{"compound": "clean Ge(100)-p(2×2) surface with asymmetric dimers", "system": "C atom (in C4H10N; bonded to 2 H, N and C; one of 2 alike) of the adsorbed product of the step SiH2(NEt2)2 → SiH2(NEt2)* + NEt2*, coverage 0.78 × 10¹⁴ cm⁻²", "method": "r2SCAN on r2SCAN+rVV10 geometries", "remark": "the product may have lower forms", "ground-state q_Bader(C) [e]": 0.38, "Bader charge on C in the core-hole state, including the charge of the hole [e]": -0.73, "increase in the adsorbate's Bader electron population with the core hole (an overestimate of the charge transfer)": 0.20}